{"compound": "rutile GeO2", "system": "diffusion of interstitial Sn, path: the lowest for long-range travel along one line, charge +4", "method": "DFT-r2SCAN", "remark": "not checked against measurements", "lowest principal value of the saddle's elastic dipole less the ground state's orientation average (positive if it expands the crystal) [eV]": -12.2, "middle principal value of the saddle's elastic dipole less the ground state's orientation average (positive if it expands the crystal) [eV]": -5.8, "highest principal value of the saddle's elastic dipole less the ground state's orientation average (positive if it expands the crystal) [eV]": 13.8}